crystal & space group & case & theory & remark & result \\
\hline
hydroxylated m-HfO2(-111) with terminal and bridging OH coverages of 2.3 and 2.3 nm⁻² & - & C atom (in C3H9Si; bonded to 3 H and Si; one of 3 alike) of reacted SiMe3Cl (split into C3H9Si (on O) and Cl (on Hf)), surface concentration Γ = 0.76 nm⁻² & HSE06 ΔSCF on r²SCAN+rVV10 geometries & its lab check passed, but had no case like this; other products may be lower & C 1s core-level binding energy (CLBE, from the surface's pre-adsorption vacuum level, aligned to one measured peak) 289.32 eV \\
Si3N4 & P63/m & β-Si3N4-type structure, in tension along [0001], other stresses relaxed & PBEsol & the same calculation in r2SCAN missed its lab check & ideal strength in tension (first peak of the true stress vs. strain curve) 52.2 GPa \\
aqueous cleavage of the Hf-O bond of Hf(OH)3-OAl(OH)2(H2O) (a cluster model of doped or mixed HfO2) by HF2⁻ & - & 1 M etchant, 3 extra explicit solvent waters, competing path to the lowest found, bond from metal to incoming group forms first & ωB97M-V/C-PCM//B3LYP-D4 & this method missed its lab check; the metal has fewer neighbors than in many solids, so may react far more easily than its film; the metal may hold too few waters; ωB97M-V's barriers on metals are below measured ones; forms with a further bridge, which can be much lower, were left out & maximum Gibbs energy rise from the reactants or any minimum to a later transition state at 25 °C 72.4 kJ/mol \\
rocksalt-structured AlN with 16.7% of its cation sites taken by Mg and 16.7% by Zr & - & no applied stress, one SQS realization with cell contents Al32Mg8Zr8N48 & HSE06 on r²SCAN+rVV10 geometries & this method missed its lab check & calculated band-gap energy (counting any defect levels) 2.6 eV \\
layer of C adatoms on the Si-terminated (111) surface of NiSi2 & - & lateral cell area: 1.15 nm² & RPBE//rev-vdW-DF2 & not checked against measurements; the surface itself rearranges & average formation energy per adsorbate with respect to CH4 and H2 gases, 8.7 adsorbates/nm² 2.74 eV; average formation energy per adsorbate with respect to CH4 and H2 gases, 9.5 adsorbates/nm² 2.76 eV; average formation energy per adsorbate with respect to CH4 and H2 gases, 10.4 adsorbates/nm² 2.83 eV \\
an adlayer of NO on Al/Ni-terminated NiAl(110) & - & 0.94 nm² cell & rev-vdW-DF2 & not checked against measurements; the surface itself rearranges & average E_ads at 8.5 adsorbates/nm², negative for exothermic adsorption -1.70 eV \\
a-In-Ga-O (cation ratio In:Ga = 3:1) & - & In atom (neighbours O at 2.07, 2.11, 2.11, 2.19 and 2.25 Å; nearest metal In at 3.16 Å; 2.31 Å from the defect) at an O vacancy (charge +2; the missing O was bonded to 3 In; nearest metals In at 2.2 Å, In at 2.3 Å, In at 2.3 Å, In at 3.6 Å and In at 3.6 Å) & LAK ΔSCF on r²SCAN geometries & not checked against measurements; a learned potential made the glass; without the cell's charged background, about 0.2 eV higher per unit of positive charge & In 3d core-level binding energy shift relative to the In average in the defect-free film 0.26 eV \\
the aqueous cleavage of the Si-O bond of Si(OH)F2-OH by HF & - & 3 further explicit waters, etchant at 1 mol/L, associative path & PBE0-D3(BJ)/SMD//B3LYP-D4 & this method missed its lab check; the change with temperature is unreliable & log10 of the pseudo-first-order Eyring rate constant per bond in s⁻¹ at 80 °C and 1 mol/L etchant 6.4 \\